- Ta2C in R-3m, (11-20) surface, 7.7 Å film: DFT (PBE) work function 3.42 eV
- TiCrH in Amm2, (110) surface, 6.2 Å film: DFT (PBE) (remark: doubtful) work function 3.54 eV
- HfNiSi4 in R-3m, (11-20) surface, 7.3 Å film: DFT (PBEsol) work function 4.57 eV
- LaNi₂P₂ in I4/mmm, tetragonal, (100) surface, slab thickness = 5.9 Å: DFT (PBEsol) (remark: doubtful: this method may have relaxed the cell to another structure than the given one) work function 3.74 eV
- GeSb₂Se₂Te₂ in Cm, monoclinic, isolated sheet, 2-layer: RPBE (remark: doubtful) work function 5.69 eV
- NbWS4 in Cm, sheet, 1 layer: PBE+D3(BJ) work function 5.86 eV
- TaV₂Nb₃N₆ in P6̄2m, hexagonal, (101̄0) surface, slab thickness = 8.7 Å: DFT (PBE) work function 4.09 eV
- Mo₄S₃Te₅ in Pm, monoclinic, isolated sheet, 1 monolayer: PBE+D3(BJ) (remark: doubtful) work function 4.33 eV
- Fe₃CoB₂ in Fmm2, orthorhombic, (110) surface, slab thickness = 5.4 Å: DFT (PBE) work function 4.28 eV
- PtPdSi₂ in Pmc2₁, orthorhombic, (010) surface, slab thickness = 18.0 Å: DFT (PBEsol) work function 4.83 eV
- A7 elemental antimony, (112̄0) surface, slab thickness = 15.1 Å: DFT (PBE) work function 4.43 eV; vs experiment: Sb (R-3m): work function = 4.55 eV (polycrystal, preferred literature value)
- hafnium zirconate, (010) surface slab, ~7 Å thick ({100} of the parent tetragonal lattice), outermost O replaced by S: revTPSS work function 4.29 eV
- PbSiAs₂ in R3m, rhombohedral, isolated sheet, 3-layer: PBE+D3(BJ) (remark: doubtful) work function 3.58 eV
- β-elemental tin in I4₁/amd, tetragonal, (110) surface, slab thickness = 6.3 Å: DFT-LDA work function 4.34 eV; vs experiment: Sn (I41/amd): work function = 4.28 eV (photoelectric)
- VMoO₂ in P3̄m1, trigonal, (101̄0) surface, slab thickness = 4.7 Å: DFT (PBE) (remark: doubtful: the cells may differ in a second way, such as a distortion that only some of them made, so their differences needn't come from the stated change) work function 4.16 eV
- fluorite-type Al2Cu in Fm-3m, (111) surface, 9.9 Å film: DFT (PBEsol) work function 4.22 eV